Calculated properties

According to r²SCAN, Ag3Ga2 (#148) has an a of 7.492 Å, a lattice constant c of 16.35 Å, a volumetric mass density of 8.706 g/cm³, a mean nearest-neighbor separation of 2.600 Å and a shortest interatomic distance d_min of 2.531 Å.

At the r²SCAN level, a substitutional iron impurity at the platinum site in BaPtZnIn (#160) (1/8 substitution) shows an a of 4.511 Å, a lattice constant c of 18.17 Å, an average distance from the dopant site to its 6 nearest neighbors of 2.678 Å and an atomic volume change ΔΩ/Ω_0 of 0.213 %.

According to r²SCAN, Co substituting for W in tetragonal WO3 (P4/ncc) (1 in 8) has an a of 5.354 Å, a lattice constant c of 7.433 Å, an average distance from the dopant site to its 5 nearest neighbors of 1.801 Å and an atomic volume change ΔΩ/Ω_0 of -1.618 %.

According to r²SCAN, Mn4N3 (I4/mmm) has an a of 4.165 Å and a lattice constant c of 8.148 Å.